We ran r2SCAN + SOC on electrons in VSrAsO₆ (P3̄1c, No. 163) and found that its Seebeck coefficient at 600 K and a carrier concentration of 1e+18 cm⁻³ is -673 μV K⁻¹, its Seebeck coefficient at 600 K and a carrier concentration of 1e+19 cm⁻³ is -474 μV K⁻¹, its Seebeck coefficient at 600 K and a carrier concentration of 1e+20 cm⁻³ is -277 μV K⁻¹ and its Seebeck coefficient at 600 K and a carrier concentration of 1e+21 cm⁻³ is -90 μV K⁻¹.